Simulation summary

## Y3LuB4 (Cm)
WC results
density of states within about 0.4 eV of the Fermi level: 0.652 states/eV per atom

## orthorhombic Ta5Ru (No. 65)
PET-OMat-S (machine-learned potential) results
volume: 17.4 Å³ per atom

## YRh2B2C (I4/mmm)
MS2 results
density of states within about 0.2 eV of the Fermi level: 0.303 states/eV per atom

## cubic La2PdCu (No. 225)
BEEF-vdW results
lowest optical phonon at the zone centre (negative if imaginary): 59.08 cm⁻¹

## orthorhombic Ru2PtNi (No. 65)
DFT (r2SCAN) results
density of states within about 0.2 eV of the Fermi level: 1.383 states/eV per atom
mean Fermi velocity: 3.828 10⁵ m/s
Drude plasma energy (mean over directions): 7.645 eV
resistivity times mean free path, ρλ (mean over directions): 4.258 10⁻¹⁶ Ω m²

## trigonal Al2NP (No. 156)
DFT (r2SCAN) results
remark: doubtful: the gap is so narrow that the bands may be inverted
mean electron effective mass: 0.23 electron masses

## rhombohedral K2RbYI6 (No. 146)
DFT (r2SCAN) results
remark: without LO-TO splitting
highest zone-center phonon frequency: 156 cm⁻¹

## HfTe (I41md)
hybrid DFT (HSE06) results
volume: 23.0 Å³ per atom